When a (100) slab of Pd2MgCa2 [Immm] (thickness t = 10.8 Å) is calculated with PBEsol, the work function is 3.3 eV.